First-principles data

crystal; space group; case; functional; result
TaPt2Ni; No. 139; +3% [001] uniaxial strain, lateral dimensions fixed; GGA-PBEsol; "density of electronic states g(E) within roughly 0.2 eV on either side of the Fermi level 0.420 states/eV per atom; Fermi velocity averaged over the Fermi surface 4.925 10⁵ m/s; strain energy 15.81 meV atom⁻¹; stress along the uniaxial loading direction (positive for tension) 11.63 GPa"
YTiGe; I4/mmm; -; SCAN; "density of electronic states g(E) within roughly 0.2 eV on either side of the Fermi level 0.461 states/eV per atom; spin polarization near the Fermi level 47.05 %; largest on-site spin moment 1.108 μ_B"
WTi2Al3; No. 38; -; SCAN+rVV10; density of electronic states g(E) within roughly 0.2 eV on either side of the Fermi level 0.638 states/eV per atom
CoNiAgCu; No. 25; +1% [001] uniaxial strain, lateral dimensions fixed; GGA-PBEsol; "density of electronic states g(E) within roughly 0.2 eV on either side of the Fermi level 1.149 states/eV per atom; Fermi velocity averaged over the Fermi surface 2.395 10⁵ m/s; spin polarization near the Fermi level -65.29 %; largest on-site spin moment 1.668 μ_B; orbital moment of the most magnetic element 0.121 μ_B; strain energy 0.890 meV atom⁻¹"
Pt6Cu2Zn; No. 69; -; optB88-vdW; density of electronic states g(E) within roughly 0.2 eV on either side of the Fermi level 0.932 states/eV per atom
LuHfNi2Ga4; No. 38; -; WC; density of electronic states g(E) within roughly 0.2 eV on either side of the Fermi level 0.238 states/eV per atom
RbTlCu2F6; I422; at 4 GPa; GGA-PBEsol; density of electronic states g(E) within roughly 0.2 eV on either side of the Fermi level 0.321 states/eV per atom
KHgCl3; No. 221; -; SCAN+rVV10; density of electronic states g(E) within roughly 0.2 eV on either side of the Fermi level 0.111 states/eV per atom